Calculated properties

formula  system  method  remark  result
Co-doped Σ5 (001) twist grain boundary of fcc Rh  substitutional solute on the Rh site, 2.77 atoms nm⁻²  LDA + Landauer transport  the same calculation in r2SCAN missed its lab check on pure metals' clean boundaries; what a magnetic solute adds depends strongly on the functional; may not be converged  specific resistance added to the clean boundary's 0.043 fΩ m²; specific resistance 0.463 fΩ m²; mean electron reflection probability 52.3 %; Landauer conductance per area 1.130 ×10¹⁵ S/m²
O interstitial solute at the 77° (9 -5 -4 -3)/(-3 8 -5 -7) asymmetric GB in hcp-Ru  site ranked 22 of 116 by stability with a machine-learned interatomic potential (1 = most stable), 1.09 solute atoms/nm²  PBEsol + Landauer transport  the same calculation in r2SCAN missed its lab check on pure metals' clean boundaries  specific resistance added to the clean boundary's 0.062 fΩ m²; specific resistance 0.768 fΩ m²; mean electron reflection probability (incident from the (9 -5 -4 -3) grain) 53.2 %; mean electron reflection probability (incident from the (-3 8 -5 -7) grain) 56.6 %; Landauer conductance per area 0.7145 ×10¹⁵ S/m²
S substituting for Sc at the Σ11 (113)[1-10] symmetric tilt grain boundary in L12 Al3Sc  solute coverage of 0.9 nm⁻²  r2SCAN + Landauer transport  this method missed its lab check on pure metals' clean boundaries; may not be converged  specific resistance added to the clean boundary's 0.060 fΩ m²; specific resistance 1.80 fΩ m²; mean electron reflection probability 50.8 %; Landauer conductance per area 0.2816 ×10¹⁵ S/m²
Mn substituting for Al at the (211) twin boundary in θ-CuAl2  solute coverage of 2.71 nm⁻²  r2SCAN + Landauer transport  this method missed its lab check on pure metals' clean boundaries; may include another fault beside the boundary; what a magnetic solute adds depends strongly on the functional; may not be converged  specific resistance added to the clean boundary's 0.208 fΩ m²; specific resistance 1.12 fΩ m²; mean electron reflection probability 51.6 %; Landauer conductance per area 0.4604 ×10¹⁵ S/m²
S in place of Si at the (011) twin boundary in C54-phase TiSi2  0.88 at./nm² of solute, a < b < c  LAK + Landauer transport  the same calculation in r2SCAN missed its lab check on pure metals' clean boundaries; the solute hardly binds there; the solute's site lies off the boundary plane; may not be converged  specific resistance added to the clean boundary's 0.084 fΩ m²; specific resistance 0.898 fΩ m²; mean electron reflection probability 35.6 %; Landauer conductance per area 0.3964 ×10¹⁵ S/m²
Al-site Co in the Σ5 (310)/[001] symmetric tilt GB of RuAl with the CsCl structure  solute coverage of 1.18 nm⁻²  r2SCAN + Landauer transport  this method missed its lab check on pure metals' clean boundaries; the functionals differ widely on the added resistance; what a magnetic solute adds depends strongly on the functional; may not be converged  specific resistance added to the clean boundary's 0.14 fΩ m²; specific resistance 2.53 fΩ m²; mean electron reflection probability 76.8 %; Landauer conductance per area 0.3032 ×10¹⁵ S/m²
W at the Σ5 (310)[001] symmetric tilt grain boundary in bcc Mo  substitutional solute on the Mo site, 3.19 atoms nm⁻²  PBEsol + Landauer transport  the same calculation in r2SCAN missed its lab check on pure metals' clean boundaries; the solute hardly binds there; the solute's site lies off the boundary plane; may not be converged  specific resistance added to the clean boundary's 0.010 fΩ m²; specific resistance 0.648 fΩ m²; mean electron reflection probability 45.1 %; Landauer conductance per area 0.6957 ×10¹⁵ S/m²
O interstitial at the Σ5 (210)[001] symmetric tilt GB of CsCl-structured NiAl  solute coverage of 1.36 nm⁻²  PBEsol + Landauer transport  the same calculation in r2SCAN missed its lab check on pure metals' clean boundaries; may not be converged  specific resistance added to the clean boundary's 0.068 fΩ m²; specific resistance 0.851 fΩ m²; mean electron reflection probability 46.5 %; Landauer conductance per area 0.5469 ×10¹⁵ S/m²